- Cu3Li (space group I4/mmm), V_{Cu}[0] (site 2 of 2), 32-site supercell: DFT-PBEsol (remark: doubtful) electronic density of states near the Fermi level (within about 0.4 eV) 0.317 states/eV per atom